Calculated properties

* Mn4AlFeCo2C8 in C2: r2SCAN magnetization M 0.43 μB per atom
* 1T-VBr2, free-standing 2D crystal, number of layers: 4: MS0 (remark: not the ground state) magnetization M 1.00 μB per atom
* CoPd in P-6m2, (11-20) slab, 5.3 Å thin film: HSE12s magnetization M 1.33 μB per atom
* Ti2AgAu3Ga2 in P4mm: PBEsol magnetization M 0.19 μB per atom
* cubic perovskite SrRuO3: PBEsol magnetization M 0.28 μB per atom; vs expt.: SrRuO3 (orthorhombic perovskite, Pnma): saturation moment per atom 0.28 μB
* Fe8Zn in I4/mmm, (100) surface, 8.4 Å film: HISS magnetization M 2.68 μB per atom
* AgMnO2 in C2/m, (100) slab, 10.7 Å thin film: LDA (remark: not the ground state) magnetization M 1.00 μB per atom
* FeCoPdNi in P4mm, (110) surface, 3.6 Å film: vdW-DF-C09 magnetization M 1.49 μB per atom
* NpH2 in Fm-3m, (111) slab, 8.9 Å thin film: rVV10 (remark: not the ground state) magnetization M 1.32 μB per atom
* Ni8Al in I4/mmm, (001) surface, 3.5 Å film: PBEsol magnetization M 0.46 μB per atom
* RhCoZnSn in F-43m, (110) slab, 8.6 Å thin film: HSE06 magnetization M 0.38 μB per atom
* La6AlCrO2 in Fm-3m: LAK magnetization M 0.40 μB per atom
* NiBi2O6 in P42/mnm: PBEsol (remark: doubtful) magnetization M 0.14 μB per atom
* MgFeNi2C in P4/mmm: LDA magnetization M 0.00 μB per atom
* Pt6Ni5P in Immm, (010) slab, 10.4 Å thin film: BEEF-vdW magnetization M 0.36 μB per atom
* Hf2Mn3Ge in P63/mmc, (10-10) slab, 8.5 Å thin film: PBEsol magnetization M 0.50 μB per atom
* Mn3Ni in I4/mmm, (100) surface, 3.5 Å film: r2SCAN magnetization M 3.30 μB per atom
* ZrCo2Al in Fm-3m, (110) surface, 8.5 Å film: HSE06 magnetization M 0.50 μB per atom
* Y2CrMoCSi2 in Cm, (010) surface, 5.6 Å film: r2SCAN+rVV10 (remark: doubtful: the run may have ended in a false, metastable or unconverged electronic or spin state) magnetization M 0.53 μB per atom
* GdAu2Si2 in I4/mmm, (100) surface, 6.3 Å film: PBEsol magnetization M 1.40 μB per atom
* Co2Pt in C2/m: BLYP magnetization M 1.24 μB per atom
* NpAu2Ge2 in Fmmm: PBEsol (remark: not the ground state) magnetization M 0.81 μB per atom
* LaRuFeSi2 in I-4m2, (100) surface, 8.2 Å film: PBEsol magnetization M 0.24 μB per atom
* TiMnSb in P63/mmc: LDA (remark: doubtful) magnetization M 0.74 μB per atom